Computed values

At the DFT (r2SCAN) level, ErNi4B (P6/mmm) shows a cell volume per atom of 12 Å^3/atom. According to DFT (PBEsol), Fe6GaH (R-3) has a cell volume per atom of 10 Å^3/atom. At the r2SCAN+U level, copper(II) gallate (Pmma) shows a density of 6.14 g/cc and an E_hull (compound itself excluded from the hull) of 32 meV/atom. Experimentally, CuGa2O4 (spinel, Fd-3m) has a density of 6.17 g/cm³ (X-ray density). At the r2SCAN+rVV10 level, Sc3ZrO5N (I212121) shows a G of 88 GPa and an E-modulus of 229 GPa. According to HSE06+D3, PtGa2SiS6 (P42/m) has a magnetic moment per atom of 0.0 μ_B/atom. According to r2SCAN+rVV10, LaScSnO5 (P21/c) has a formation energy from the elements of -3.2 eV atom⁻¹. At the r2SCAN+U level, Ni3MoO6 (P21/c) shows a maximum magnetic moment on an individual atom of 1.66 μB, a volume magnetization μ0M of 0.00 T and an energetic preference for ferromagnetism over the lowest-lying alternative ordering of -32 meV per magnetic atom. According to DFT (PBEsol), W4CrCo6Si (R-3m) has a calculated E_gap of 0.0 eV. According to DFT (PBEsol), Ni2Pd2H (P4/mmm) has a cell volume per atom of 11 Å^3/atom. At the r2SCAN+rVV10 level, GeV3OS4 (P-1) shows a calculated E_gap of 0.1 eV. According to r2SCAN+rVV10, GaC (P-1) has a cell volume per atom of 14 Å^3/atom. At the hybrid DFT (HSE06) level, Mg3(BO3)(CO3)(OH) (Cm) shows a cell volume per atom of 9 Å^3/atom. According to DFT (r2SCAN), bismuth trioxide (R-3) has a calculated E_gap of 2.8 eV. Measurements on Bi2O3 (P21/c) find a band gap of 2.8 eV (approximate). According to r2SCAN+DMFT at 600 K with a fixed double counting, paramagnetic, Li8LuScTi4Te13 (P3m1) has a charge gap of the paramagnetic DMFT solution of 0.0 eV, a largest DMFT instantaneous on-site magnetic moment (z component) of 1.82 μB and a max. long-lived local moment mz (DMFT, PM phase) of 1.25 μB. At the DFT (r2SCAN) level, SrNbVO6 (P21/c) shows a density of 3.59 g/cc, an E_hull (compound itself excluded from the hull) of 50 meV/atom and an E_coh of 6.26 eV atom⁻¹. According to r2SCAN+rVV10, beryllium molybdate (P-3) (spin polarization neglected) has a density of 2.86 g/cc and an E_coh of 5.88 eV atom⁻¹. At the DFT (r2SCAN) level, Zr3CoZn (Cmmm) shows a density of 7.08 g/cc, an E_hull (compound itself excluded from the hull) of 50 meV/atom, an E_coh of 4.86 eV atom⁻¹ and a DOS at EF of 0.96 per eV per atom. At the DFT (r2SCAN) level, ScF3 (P2221) shows a formation energy from the elements of -4.2 eV atom⁻¹. When ScF3 (Pm-3m) is measured, the formation enthalpy is -1629.2 kJ/mol (298 K). At the r2SCAN+rVV10 level, ZrAsTe (P4/nmm) (spin polarization neglected) shows a formation energy from the elements of -1.0 eV atom⁻¹. At the DFT (r2SCAN) level, BaRu2O5 (R3m) shows a magnetic moment per atom of 0.4 μ_B/atom. According to r2SCAN+rVV10, the half-Heusler LiMgBi (110) surface has an ionization energy of 5.0 eV. At the DFT (r2SCAN) level, HfAlC (P4/nmm) shows a cell volume per atom of 14 Å^3/atom. According to r2SCAN+U+rVV10, AlWO2Cl4 (C2/m) has a formation energy from the elements of -1.8 eV atom⁻¹. At the r2SCAN+rVV10 level, Fe2SBr2 (Pnma) shows a magnetic moment per atom of 0.0 μ_B/atom. According to r2SCAN+rVV10, Be2Sn2As3P (C2) has a magnetic moment per atom of 0.0 μ_B/atom. According to DFT (r2SCAN), CaHfGe2 (Pnma) has a formation energy from the elements of -0.6 eV atom⁻¹. According to DFT (r2SCAN), Ca2ZrO3 (Pm) has a formation energy from the elements of -3.1 eV atom⁻¹. According to DFT (r2SCAN), Cu3InO3 (C2/c) has a density of 6.48 g/cc, an E_hull (compound itself excluded from the hull) of 61 meV/atom, an E_coh of 4.16 eV atom⁻¹ and a DOS at EF of 0.03 per eV per atom. According to DFT (r2SCAN), dibarium nitride (R-3m) has a magnetic moment per atom of 0.0 μ_B/atom. At the r2SCAN+rVV10 level, Zr2WSe7 (P-3m1) (remark: the magnetic order is undecided) shows a magnetic moment per atom of 0.0 μ_B/atom. At the DFT (r2SCAN) level, Cs5Li3Al6TiF30 (Cm) shows a density of 3.43 g/cc and an E_coh of 4.97 eV atom⁻¹. At the r2SCAN+DMFT at 600 K with no U on the anions and a fixed double counting, paramagnetic level, Fe3PtN (Pm-3m) (double counting: fixed, bands: r2scan, kelvin: 600) shows a charge gap of the paramagnetic DMFT solution of 0.0 eV, a max. long-lived local moment mz (DMFT, PM phase) of 1.57 μB and a largest DMFT instantaneous on-site magnetic moment (z component) of 2.27 μB.